Computed values

Compound, Case, Method, Remark, Result
In in place of Zn at the 180° domain wall on (21-30) in wurtzite ZnO, "an IDB* with a kink every 2½ cells, whose step moves those kinks, charge +1, one defect per 89 Å² of wall", r2SCAN on r2SCAN+rVV10 geometries, "not checked against measurements; uncorrected for its images' field, which can attract the wall", "binding energy of the defect to the domain wall, positive for attraction 0.029 eV; defect energy offset between the two domains, magnitude 0.000 eV"
amorphous 3:2:1 indium-gallium-zinc oxide, "In atom (bonded to 6 O; to 5 O without the defect; 3.41 Å from the defect) at an O vacancy holding one H (charge -1; as H on metal; the missing O was bonded to 1 In and 2 Ga; nearest metals Ga at 1.8 Å, In at 2.4 Å, Ga at 2.8 Å, In at 3.4 Å and Ga at 3.5 Å)", r2SCAN meta-GGA, "not checked against measurements; a learned potential made the glass; it may ionize in a larger cell; metals trap two of the electrons, and in HSE06 such forms are almost never as stable as charge +1; without the cell's charged background, about 0.2 eV higher per unit of positive charge; with the core hole its sign may differ", In 1s BE shift (initial state only) vs. mean In BE of the defect-free film -0.17 eV; initial-state In 1s core-level binding energy shift relative to the same atom in the defect-free structure -0.29 eV